- TiP-type ZrAs [P63/mmc], at 2.5 GPa: r2SCAN density of states within about 0.2 eV of the Fermi energy 0.312 states/eV per atom
- Ti2HfMo2 [No. 166], at the lattice parameters of Ti2TaMo2: r2SCAN density of states within about 0.2 eV of the Fermi energy 1.101 states/eV per atom, intraband plasma frequency ωp (isotropic average) 4.111 eV, intraband plasma energy for polarisation parallel to the basal plane 3.571 eV, ħω_p,c 5.020 eV, product of resistivity and electron mean free path, averaged over directions 9.622 10⁻¹⁶ Ω m², product of resistivity and electron mean free path in the ab plane 11.39 10⁻¹⁶ Ω m²
- PdCu3 [No. 25]: WC density of states within about 0.2 eV of the Fermi energy 0.326 states/eV per atom, average vF 7.037 10⁵ m/s
- RhPtAl2 [No. 65], at the lattice parameters of RhNiAl2: LDA density of states within about 0.2 eV of the Fermi energy 0.491 states/eV per atom, average vF 5.511 10⁵ m/s
- CaLaAuCu [No. 216]: r2SCAN density of states within about 0.2 eV of the Fermi energy 0.677 states/eV per atom, average vF 4.849 10⁵ m/s, Hill-averaged shear modulus GH 23.30 GPa, E_VRH 61.84 GPa, C11 89.74 GPa, C12 44.42 GPa
- Au2AgIn2Sn [P-4m2], -2.25% biaxial strain in the (001) plane, other dimensions held: PBEsol density of states within about 0.2 eV of the Fermi energy 0.339 states/eV per atom, average in-plane normal stress (+ tensile, − compressive) -4.268 GPa
- MoCoRh5Pb [No. 47], at the lattice parameters of MoCoRh5Ga: HSE06 density of states within about 0.2 eV of the Fermi energy 0.422 states/eV per atom
- Sc4Nb3Se [No. 65]: HISS density of states within about 0.2 eV of the Fermi energy 0.822 states/eV per atom